DFT results

| formula | system | functional | remark | energetically favoured charge state with EF at the top of the Si0.75Ge0.25 valence band [e] | favored charge state under n-type-limit conditions, EF = EC of Si0.75Ge0.25 [e] |
|---|---|---|---|---|---|
| Zn on Si's site near the interface of pseudomorphic Si0.75Ge0.25 on Si(001) | 2.0 Å from interface 1 on the Si0.75Ge0.25 side, site with 4 Si neighbors | HISS | one site in one model; shallow levels aren't counted | 0.00 | -2 |
| interstitial H near the interface of nitrided SiO2 on Si0.75Ge0.25(110) strained to Si | 9.5 Å from interface 1 inside Si0.75Ge0.25, charge-dependent bonding: 2 Si at +1, 1 Si at -1 | HSE06 | one site in one model; shallow levels aren't counted | 1 | -1 |